First-principles data

Crystal	Case	Functional	Remark	Eem for electron capture at q = +1 (vertical, if radiative) [eV]	Vertical photoionisation energy for hole release from charge state +1 [eV]
4H-silicon carbide	vanadium on the Si site adjacent to a Si vacancy, hexagonal and quasi-cubic Si sites, net spin 0 μB at charge +1 and 1 μB at charge 0, metastable configuration at charge +1	DD-r²SCAN	the same atoms are lower as another defect; the spin is unsure; may be a broken-symmetry spin state; such values missed their lab check	2.83	0.67